Al3CoHf2 (P63/mmc, #194) by LDA (VWN) -> net magnetization 0.00 μB/atom
TiV3W8 (P-4m2) by vdW-DF-C09 -> net magnetization 0.09 μB/atom